crystal & symmetry & functional & remark & result \\
\hline
WTeMo$_2$O$_{12}$ & Imm2, no. 44 & DFT-r2SCAN & doubtful & harmonic average of the effective mass of holes over crystal directions 1.582 m_0 \\
lithium tantalum niobium oxide (Li$_4$Ta$_3$NbO$_{12}$) & R3, no. 146 & optB88-vdW & - & harmonic average of the effective mass of holes over crystal directions 2.923 m_0 \\
ordered ThSe$_{0.5}$S$_{2.5}$ & Pm, no. 6 & rVV10 & - & harmonic average of the effective mass of holes over crystal directions 1.303 m_0; G$_H$ 14.37 GPa; modulus of elasticity (Hill average) 37.85 GPa; highest Gamma-point phonon wavenumber of the calculated cell 468.3 cm⁻¹; mixing enthalpy with respect to P21/m ThSe$_3$ and P21/m ThS$_3$ -8.852 meV per atom; ν$_H$ 0.317 \\
Al$_6$SbAs$_5$ & P31m, no. 157 & DFT-PBEsol & - & harmonic average of the effective mass of holes over crystal directions 0.263 m_0; G$_H$ 35.93 GPa; modulus of elasticity (Hill average) 91.77 GPa; highest Gamma-point phonon wavenumber of the calculated cell 356.3 cm⁻¹; mixing enthalpy with respect to P63mc AlSb and P63mc AlAs 11.08 meV per atom \\